First-principles data

Compound  Symmetry  Method  Calculated smallest direct gap [eV]
ScGe₂SbTe₅  No. 156  GW (G0W0@HSE06)  0.690